First-principles data

Q: What does PBEsol give for AlInCO (space group No. 160) (at 20 GPa)?
A: The V/N is 12.4 Å³ per atom.

Q: What does PBEsol give for HfV3Si4 (space group No. 6)?
A: The electronic density of states near the Fermi level (within about 0.2 eV) is 0.783 states/eV per atom.